Relaxed structures from a DFT study of Al on Ga's site at the Ga core of the 90° Shockley partial in GaAs (F-43m)

They can include metastable forms and reference structures, such as a clean host or a free molecule. Learned potentials proposed many of the starting structures, and made any amorphous part.

The defect in the dipole's cell (AlAs288Ga287), relaxed in r2SCAN:
576
Lattice="19.6274 -19.6999 0.0151 21.968 19.6999 -0.0305 0 0 16.0337" pbc="T T T"
Ga 22.723 -15.998 0.009
As 15.68 -13.53 0.01
As 22.624 -13.54 0.007
Ga 18.003 -12.709 0.011
As 10.981 -10.25 0.021
As 17.97 -10.249 0.008
Ga 20.29 -9.434 0.006
As 20.325 -6.975 0.006
As 27.201 -6.992 -0.001
Ga 22.642 -6.153 0.002
Ga 29.504 -6.204 0.018
Ga 8.595 -6.115 0.016
As 8.502 -3.659 0.015
As 15.83 -3.681 0
As 22.765 -3.693 0.001
As 29.561 -3.745 0.012
Ga 3.809 -2.866 0.013
Ga 18.19 -2.868 0
Ga 25.084 -2.864 -0.007
As 18.535 -0.423 0
Ga 1.104 0.415 0.021
As 35.445 2.827 0.003
As 21.143 2.871 -0.005
Ga 23.473 3.708 -0.007
Ga 37.757 3.712 -0.013
Ga 16.643 3.751 -0.002
As 30.602 6.107 0.03
As 16.711 6.186 0.004
As 23.582 6.163 -0.003
Ga 19.004 6.99 -0.003
Ga 25.912 6.977 0.001
Ga 32.939 6.961 -0.001
As 12.133 9.407 -0.014
As 19.023 9.437 0.002
As 25.947 9.438 -0.002
Ga 14.428 10.202 0.025
Ga 21.32 10.264 -0.007
Ga 28.273 10.262 0.01
As 21.28 12.719 -0.01
As 28.246 12.726 -0.007
Ga 16.686 13.462 -0.01
Ga 23.583 13.544 -0.013
As 23.472 15.999 -0.023
Ga 18.847 16.798 -0.021
As 3.445 -0.416 0.077
Ga 7.91 0.396 0.057
Ga 30.586 3.621 0.085
As 14.403 12.641 0.068
Ga 31.871 -3.018 0.215
Ga 13.893 0.619 0.272
As 32.428 -0.627 0.723
Ga 11.647 0.608 1.302
As 34.722 -0.617 1.741
As 12.24 -3.568 1.849
Ga 12.177 -6.05 1.942
As 28.791 -0.476 1.948
Ga 24.327 0.426 1.932
As 10.971 2.929 1.894
Ga 8.704 7.007 1.944
As 16.982 -16.816 2.011
Ga 19.287 -15.985 2.015
As 19.171 -13.533 2.012
As 26.046 -13.509 1.988
Ga 14.473 -12.741 2.016
Ga 21.477 -12.716 2.009
As 14.467 -10.26 2.009
As 21.44 -10.26 2.007
As 28.306 -10.261 1.988
Ga 30.615 -9.512 2
Ga 9.817 -9.387 2.029
Ga 16.803 -9.431 2.014
Ga 23.742 -9.435 2.006
As 30.605 -7.084 2.007
As 16.841 -6.963 2.019
As 23.769 -6.982 2.005
As 9.828 -6.896 2.016
Ga 19.178 -6.152 2.012
Ga 26.074 -6.176 2
As 5.024 -3.669 2.026
As 19.306 -3.691 2.016
As 26.166 -3.719 1.997
Ga 35.104 -3.036 2.007
Ga 21.643 -2.858 2.001
Ga 28.469 -2.933 2.012
Al 14.678 -2.805 1.982
As 21.973 -0.41 1.984
Ga 17.505 0.418 2.03
Ga 39.271 0.432 1.971
As 4.238 2.87 1.998
As 17.719 2.872 2.003
As 24.637 2.873 1.986
Ga 34.156 3.576 2.008
Ga 20.021 3.699 2.003
Ga 27.009 3.671 1.997
Ga 6.493 3.751 1.96
Ga 13.213 3.818 1.967
As 27.089 6.14 2
As 34.102 6.077 1.994
As 13.27 6.236 2
As 20.129 6.154 2.002
Ga 29.436 6.946 2.04
Ga 15.574 6.982 2.009
Ga 22.436 6.988 2.002
As 15.581 9.418 2.025
As 22.472 9.445 2
As 29.463 9.433 2.014
Ga 17.87 10.239 2.007
Ga 24.786 10.272 2.001
As 17.831 12.687 2.006
As 24.761 12.733 1.995
Ga 20.115 13.523 1.995
Ga 27.079 13.57 2.001
As 20.003 15.976 1.983
Ga 22.283 16.816 1.98
As 21.956 19.272 1.985
Ga 32.889 -6.305 2.114
Ga 7.345 -2.792 2.063
As 15.222 -0.404 2.059
Ga 4.647 0.422 2.064
As 31.708 2.773 2.137
As 32.853 -3.874 2.239
As 7.031 -0.339 2.201
Ga 31.034 0.398 2.453
As 11.758 -0.362 3.632
Ga 11.191 -2.751 3.912
As 38.074 -0.43 3.913
Ga 27.646 0.406 3.903
Ga 35.691 0.416 3.879
Ga 9.859 3.798 3.923
As 9.846 6.23 3.941
As 20.439 -16.824 4.017
Ga 22.732 -15.996 4.02
As 15.677 -13.542 4.014
As 22.619 -13.546 4.014
Ga 18.001 -12.718 4.014
Ga 24.91 -12.724 4.007
As 10.982 -10.26 4.026
As 17.972 -10.259 4.013
As 24.865 -10.278 4.007
Ga 27.16 -9.481 3.997
Ga 13.306 -9.385 4.005
Ga 20.292 -9.441 4.011
As 20.328 -6.984 4.01
As 27.158 -7.047 4.005
As 13.324 -6.897 3.982
Ga 29.467 -6.337 4.011
Ga 22.641 -6.155 4.007
Ga 15.682 -6.107 4.022
Ga 8.674 -6 4.027
As 29.46 -3.921 4
As 36.235 -3.769 4.031
As 22.761 -3.699 4.002
As 15.777 -3.641 4.028
As 8.7 -3.493 4.03
Ga 3.784 -2.878 4.018
Ga 25.074 -2.876 3.998
Ga 18.161 -2.848 4.018
As 3.442 -0.423 4.017
As 25.348 -0.423 3.973
Ga 1.125 0.421 3.994
Ga 14.059 0.396 4.043
Ga 20.873 0.42 4.022
As 28.149 2.829 4.024
As 14.286 2.868 3.956
As 21.156 2.872 4.003
As 35.416 2.859 3.996
As 7.574 2.995 3.989
Ga 16.581 3.682 4.001
Ga 23.487 3.704 3.995
Ga 37.755 3.701 3.978
As 16.681 6.137 4.011
As 23.596 6.165 4
Ga 32.941 6.947 4.008
Ga 12.136 7.014 4.002
Ga 18.98 6.96 4.005
Ga 25.926 6.989 4.001
As 12.128 9.441 4.009
As 19.01 9.412 4.006
As 25.97 9.459 4
Ga 14.437 10.191 4.037
Ga 21.307 10.25 4.005
Ga 28.301 10.303 4.01
As 21.271 12.706 4
As 28.307 12.787 3.999
Ga 16.687 13.48 4.018
Ga 23.572 13.532 3.996
As 23.454 15.986 3.986
Ga 18.849 16.818 3.98
As 18.525 -0.405 4.074
Ga 30.57 3.613 4.132
As 30.597 6.099 4.073
As 14.421 12.621 4.078
Ga 31.668 -3.045 4.242
Ga 8.071 0.606 4.287
As 31.154 -0.64 4.77
Ga 10.31 0.597 5.326
As 28.851 -0.623 5.762
As 34.776 -0.48 5.927
Ga 39.249 0.42 5.928
As 10.941 2.92 5.905
As 16.959 -16.824 6.016
Ga 19.273 -15.997 6.02
As 19.161 -13.541 6.021
As 26.044 -13.506 6.024
Ga 14.51 -12.7 6.018
Ga 21.47 -12.724 6.02
As 21.432 -10.268 6.018
As 28.308 -10.263 6.001
As 14.486 -10.233 6.005
Ga 30.609 -9.487 6.029
Ga 9.818 -9.391 6.03
Ga 16.818 -9.423 6.015
Ga 23.733 -9.446 6.01
As 30.602 -7.056 6.038
As 16.855 -6.964 6.01
As 23.755 -6.995 6.013
As 9.829 -6.9 6.028
Ga 19.189 -6.151 6.012
Ga 26.06 -6.205 6.01
Ga 12.176 -6.051 6.007
As 26.127 -3.758 6.01
As 4.999 -3.699 6.014
As 19.318 -3.696 6.008
As 12.23 -3.564 6.005
Ga 28.425 -3.028 5.985
Ga 21.653 -2.864 6.009
Ga 35.077 -2.945 6.018
Ga 7.306 -2.811 6.014
As 21.989 -0.417 6.017
Ga 24.306 0.438 5.997
As 4.234 2.875 6.013
As 17.697 2.864 6.011
As 24.621 2.883 6.008
Ga 13.232 3.71 5.969
Ga 20.013 3.687 6.004
Ga 26.976 3.7 6.001
Ga 34.235 3.692 6.038
Ga 6.499 3.753 6.018
As 20.123 6.146 6.009
As 13.257 6.159 5.99
As 27.078 6.161 6.013
As 34.155 6.155 6.011
Ga 8.709 6.998 5.962
Ga 15.554 6.956 6.017
Ga 22.434 6.976 6.004
Ga 29.421 6.975 6.048
As 15.574 9.398 6.038
As 22.469 9.434 6.006
As 29.457 9.451 6.022
Ga 17.867 10.219 6.011
Ga 24.783 10.257 6.004
As 17.838 12.665 6.01
As 24.751 12.716 5.999
Ga 20.115 13.528 6.001
Ga 27.066 13.547 5.997
As 20.004 15.986 5.989
Ga 22.286 16.825 5.989
As 21.973 19.285 5.964
Ga 32.897 -6.294 6.092
Ga 14.644 -2.781 6.059
As 6.75 -0.402 6.093
Ga 4.469 0.412 6.054
Ga 17.326 0.419 6.071
As 32.866 -3.859 6.172
As 14.933 -0.331 6.196
As 31.908 2.825 6.151
Ga 32.55 0.443 6.459
As 10.199 -0.389 7.636
Ga 10.815 -2.775 7.912
As 25.507 -0.422 7.938
Ga 27.899 0.418 7.897
Ga 35.929 0.391 7.882
Ga 9.873 3.767 7.925
As 20.431 -16.826 8.026
Ga 22.723 -15.998 8.026
As 15.68 -13.53 8.027
As 22.624 -13.54 8.024
Ga 18.003 -12.709 8.028
Ga 24.906 -12.682 8.016
As 10.981 -10.25 8.038
As 17.97 -10.249 8.025
As 24.878 -10.238 8.016
Ga 13.315 -9.414 8.014
Ga 20.29 -9.434 8.022
Ga 27.182 -9.441 8.005
As 20.325 -6.975 8.022
As 27.201 -6.992 8.016
As 13.356 -6.941 7.99
Ga 22.642 -6.153 8.019
Ga 29.504 -6.204 8.035
Ga 8.596 -6.115 8.034
Ga 15.705 -6.139 8.017
As 36.226 -3.796 8.004
As 8.503 -3.659 8.033
As 15.833 -3.683 8.014
As 22.765 -3.693 8.017
As 29.561 -3.745 8.029
Ga 3.809 -2.866 8.03
Ga 18.192 -2.868 8.017
Ga 25.084 -2.864 8.01
As 18.536 -0.424 8.017
As 38.224 -0.437 7.965
Ga 1.104 0.415 8.037
Ga 20.855 0.422 8
As 35.445 2.827 8.02
As 7.63 2.877 7.998
As 21.143 2.871 8.012
As 28.186 2.857 7.982
As 14.36 2.999 8.006
Ga 16.642 3.749 8.016
Ga 23.472 3.708 8.01
Ga 37.757 3.712 8.004
As 30.602 6.107 8.047
As 9.841 6.202 7.961
As 16.711 6.184 8.022
As 23.582 6.163 8.014
Ga 12.138 6.976 7.991
Ga 19.004 6.99 8.014
Ga 25.911 6.977 8.018
Ga 32.939 6.961 8.016
As 12.133 9.407 8.003
As 19.023 9.436 8.019
As 25.947 9.438 8.015
Ga 14.428 10.202 8.042
Ga 21.319 10.264 8.01
Ga 28.273 10.263 8.027
As 21.28 12.719 8.007
As 28.246 12.726 8.01
Ga 16.686 13.462 8.007
Ga 23.582 13.543 8.004
As 23.472 15.999 7.994
Ga 18.847 16.798 7.996
As 3.446 -0.416 8.094
Ga 7.908 0.396 8.074
Ga 30.586 3.622 8.102
As 14.403 12.641 8.084
Ga 31.871 -3.017 8.232
Ga 13.889 0.616 8.284
As 32.428 -0.627 8.74
Ga 11.645 0.606 9.318
As 34.722 -0.617 9.758
As 12.242 -3.567 9.868
Ga 24.328 0.427 9.949
As 10.97 2.928 9.911
As 16.982 -16.816 10.028
Ga 19.288 -15.985 10.032
As 19.171 -13.533 10.028
As 26.046 -13.509 10.004
Ga 14.473 -12.742 10.032
Ga 21.477 -12.716 10.026
As 14.467 -10.26 10.026
As 21.44 -10.26 10.023
As 28.306 -10.261 10.005
Ga 30.615 -9.512 10.017
Ga 9.818 -9.386 10.046
Ga 16.803 -9.432 10.031
Ga 23.742 -9.435 10.023
As 30.605 -7.084 10.024
As 16.841 -6.964 10.036
As 23.769 -6.982 10.022
As 9.829 -6.895 10.033
Ga 19.179 -6.152 10.029
Ga 26.074 -6.176 10.017
Ga 12.18 -6.048 9.96
As 5.024 -3.669 10.043
As 19.307 -3.692 10.034
As 26.166 -3.719 10.014
Ga 35.104 -3.036 10.024
Ga 21.644 -2.858 10.018
Ga 28.469 -2.933 10.029
Ga 14.686 -2.808 9.996
As 28.791 -0.476 9.965
As 21.974 -0.41 10.001
Ga 17.502 0.411 10.048
Ga 39.271 0.431 9.988
As 4.238 2.87 10.015
As 17.718 2.868 10.02
As 24.638 2.873 10.003
Ga 34.156 3.576 10.025
Ga 20.02 3.698 10.02
Ga 27.009 3.671 10.014
Ga 6.492 3.751 9.976
Ga 13.213 3.817 9.984
As 27.089 6.14 10.017
As 34.102 6.076 10.011
As 13.27 6.236 10.017
As 20.128 6.153 10.019
Ga 8.704 7.007 9.961
Ga 15.574 6.982 10.026
Ga 22.435 6.987 10.019
As 15.581 9.418 10.042
As 22.472 9.445 10.017
As 29.463 9.433 10.031
Ga 17.87 10.239 10.024
Ga 24.786 10.272 10.017
As 17.83 12.686 10.023
As 24.76 12.732 10.012
Ga 20.115 13.523 10.012
Ga 27.079 13.57 10.017
As 20.003 15.976 10
Ga 22.283 16.816 9.997
As 21.956 19.273 10.001
Ga 32.889 -6.305 10.131
Ga 7.345 -2.792 10.08
As 15.212 -0.399 10.076
Ga 4.647 0.422 10.081
Ga 29.436 6.947 10.057
As 7.031 -0.339 10.219
As 31.708 2.773 10.154
As 32.853 -3.874 10.255
Ga 31.034 0.398 10.47
As 11.757 -0.362 11.649
Ga 11.193 -2.75 11.929
As 38.074 -0.43 11.93
Ga 27.646 0.406 11.919
Ga 35.691 0.416 11.896
Ga 9.859 3.798 11.94
As 20.439 -16.824 12.034
Ga 22.732 -15.996 12.037
As 15.677 -13.542 12.031
As 22.619 -13.546 12.03
Ga 18.001 -12.718 12.031
Ga 24.91 -12.724 12.024
As 10.982 -10.26 12.043
As 17.972 -10.259 12.03
As 24.865 -10.278 12.024
Ga 27.16 -9.481 12.014
Ga 13.306 -9.385 12.022
Ga 20.292 -9.441 12.028
As 20.328 -6.983 12.027
As 27.158 -7.047 12.022
As 13.325 -6.897 11.999
Ga 29.467 -6.337 12.027
Ga 22.641 -6.155 12.024
Ga 15.682 -6.108 12.038
Ga 8.674 -5.999 12.043
As 29.46 -3.921 12.017
As 36.235 -3.769 12.048
As 22.761 -3.699 12.019
As 15.779 -3.642 12.047
As 8.7 -3.493 12.047
Ga 3.783 -2.878 12.035
Ga 25.074 -2.876 12.015
Ga 18.162 -2.848 12.035
As 3.442 -0.423 12.034
As 25.348 -0.423 11.989
Ga 1.126 0.42 12.011
Ga 20.873 0.42 12.039
As 28.149 2.829 12.041
As 14.286 2.868 11.972
As 21.156 2.872 12.019
As 35.416 2.858 12.012
As 7.574 2.996 12.005
Ga 16.581 3.682 12.018
Ga 23.487 3.703 12.012
Ga 37.755 3.7 11.994
As 16.681 6.137 12.028
As 9.846 6.23 11.957
As 23.596 6.165 12.017
Ga 32.941 6.947 12.025
Ga 12.136 7.013 12.019
Ga 18.98 6.96 12.022
Ga 25.926 6.989 12.018
As 12.128 9.441 12.025
As 19.01 9.412 12.023
As 25.97 9.459 12.017
Ga 21.307 10.25 12.021
Ga 28.301 10.303 12.026
As 21.27 12.705 12.016
As 28.307 12.787 12.015
Ga 16.687 13.48 12.035
Ga 23.572 13.532 12.013
As 23.454 15.986 12.003
Ga 18.849 16.818 11.996
As 18.525 -0.406 12.092
Ga 14.055 0.395 12.063
Ga 30.57 3.613 12.149
As 30.597 6.099 12.089
Ga 14.437 10.191 12.054
As 14.421 12.621 12.095
Ga 31.668 -3.045 12.259
Ga 8.07 0.606 12.305
As 31.154 -0.64 12.787
Ga 10.309 0.597 13.343
As 28.851 -0.623 13.778
As 34.776 -0.48 13.944
Ga 39.249 0.42 13.944
As 10.941 2.92 13.921
As 16.959 -16.824 14.033
Ga 19.273 -15.997 14.037
As 19.161 -13.541 14.038
As 26.044 -13.506 14.041
Ga 14.51 -12.7 14.035
Ga 21.47 -12.724 14.036
As 21.432 -10.268 14.035
As 28.308 -10.263 14.018
As 14.486 -10.233 14.023
Ga 30.609 -9.487 14.046
Ga 9.818 -9.391 14.046
Ga 16.818 -9.423 14.032
Ga 23.733 -9.446 14.026
As 16.855 -6.964 14.027
As 23.755 -6.995 14.03
As 9.828 -6.9 14.045
Ga 19.189 -6.151 14.03
Ga 26.06 -6.205 14.027
Ga 12.176 -6.051 14.024
As 26.127 -3.758 14.027
As 4.998 -3.699 14.031
As 19.318 -3.696 14.026
As 12.229 -3.564 14.021
Ga 28.425 -3.028 14.002
Ga 21.653 -2.864 14.026
Ga 35.077 -2.945 14.034
Ga 7.305 -2.811 14.03
As 21.989 -0.417 14.034
Ga 24.306 0.438 14.014
As 4.234 2.875 14.03
As 17.697 2.864 14.027
As 24.621 2.883 14.025
Ga 13.232 3.71 13.986
Ga 20.013 3.687 14.02
Ga 26.976 3.7 14.018
Ga 6.499 3.753 14.035
As 20.123 6.146 14.025
As 13.257 6.16 14.007
As 27.078 6.161 14.03
As 34.155 6.155 14.028
Ga 8.709 6.998 13.979
Ga 15.554 6.956 14.033
Ga 22.434 6.976 14.02
As 22.469 9.434 14.023
As 29.457 9.451 14.039
Ga 17.867 10.219 14.028
Ga 24.783 10.257 14.021
As 17.838 12.665 14.026
As 24.751 12.716 14.015
Ga 20.115 13.528 14.018
Ga 27.066 13.547 14.013
As 20.004 15.986 14.005
Ga 22.286 16.825 14.006
As 21.973 19.285 13.981
As 30.603 -7.057 14.055
Ga 32.898 -6.293 14.109
Ga 14.643 -2.781 14.073
As 6.75 -0.402 14.111
Ga 4.47 0.413 14.071
Ga 17.326 0.419 14.088
Ga 34.235 3.692 14.054
Ga 29.421 6.975 14.065
As 15.574 9.398 14.054
As 32.866 -3.859 14.189
As 14.932 -0.33 14.214
As 31.908 2.825 14.168
Ga 32.55 0.443 14.476
As 10.201 -0.388 15.654
Ga 10.812 -2.777 15.928
Ga 27.899 0.418 15.914
Ga 35.929 0.391 15.899
Ga 9.873 3.768 15.941
As 20.431 -16.826 16.043
Ga 24.906 -12.682 16.033
As 24.878 -10.238 16.033
Ga 13.315 -9.413 16.031
Ga 27.183 -9.441 16.021
As 13.355 -6.941 16.007
Ga 15.705 -6.137 16.032
As 36.226 -3.796 16.021
As 25.507 -0.421 15.955
As 38.224 -0.437 15.982
Ga 20.855 0.422 16.017
As 7.63 2.877 16.015
As 28.186 2.857 15.999
As 14.361 3 16.023
As 9.841 6.202 15.978
Ga 12.139 6.976 16.008
